Computed values

When the equilibrium C4H6NO4⁻(aq) ⇌ C4H5NO4²⁻(aq) + H⁺(aq) (ligand, in any protonation state: iminodiacetate) is calculated with ωB97M-V/C-PCM//B3LYP-D4 with no outer waters and a literature proton hydration energy (remark: the same calculation in ωB97M-V/SMD missed its lab check), the pKa at 25 °C is 13.2.